First-principles data

* P42/nmc-phase ZrO2 whose cation sites are 6.25% Ga and whose O sites are 1.56% vacant, the vacancies compensating the dopant, εxx = εyy = -1% referred to the polar phase's (111) plane, this phase's own lowest-energy orientation, one SQS realization, Zr30Ga2O63: r²SCAN+rVV10 (remark: not checked against measurements) mean optical permittivity 5.01
* P42/nmc-phase Hf0.5Zr0.5O2 whose cation sites are 9.38% Zn and whose O sites are 4.69% vacant, the vacancies compensating the dopant, 0 GPa, Zr15Hf14Zn3O61 quasirandom supercell, single configuration: HSE06 hybrid DFT (remark: not checked against measurements; the tetragonal cell is distorted, and is tetragonal only on average) mean optical permittivity 4.45
* tetragonal (P42/nmc) HfO2 with Lu on 18.8% of the cation sites and compensating vacancies on 4.69% of the O sites, stress-free, one quasi-random Hf26Lu6O61 cell: r²SCAN+rVV10 (remark: not checked against measurements; the tetragonal cell is distorted, and is tetragonal only on average; nearer to cubic than to tetragonal) mean optical permittivity 4.60
* Ta,N-codoped t-Hf0.5Zr0.5O2 (P42/nmc) with 3.12% Ta on the cation sublattice and 1.56% N on the anion sublattice, 0 GPa, Zr16Hf15TaO63N quasirandom supercell, single configuration: r²SCAN+rVV10 (remark: not checked against measurements) mean optical permittivity 5.01
* P42/nmc tetragonal HfO2 containing 12.5% indium and 12.5% niobium on the metal sites, 0 GPa, Hf24In4Nb4O64 quasirandom supercell, single configuration: DFT (PBEsol) (remark: not checked against measurements; the tetragonal cell is distorted, and is tetragonal only on average) mean optical permittivity 5.30
* P42/nmc-phase HfO2 whose cation sites are 3.12% Mg and whose O sites are 1.56% vacant, the vacancies compensating the dopant, εxx = εyy = +3% referred to the polar phase's (111) plane, this phase's own lowest-energy orientation, one SQS realization, Hf31MgO63: r²SCAN+rVV10 (remark: not checked against measurements; the tetragonal cell is distorted, and is tetragonal only on average) mean optical permittivity 4.59
* P42/nmc-phase Hf0.5Zr0.5O2 whose cation sites are 3.12% Mg and whose O sites are 1.56% vacant, the vacancies compensating the dopant, εxx = εyy = +2% referred to the polar phase's (111) plane, this phase's own lowest-energy orientation, one SQS realization, Zr16Hf15MgO63: DFT-LDA (remark: not checked against measurements; the tetragonal cell is distorted, and is tetragonal only on average) mean optical permittivity 5.24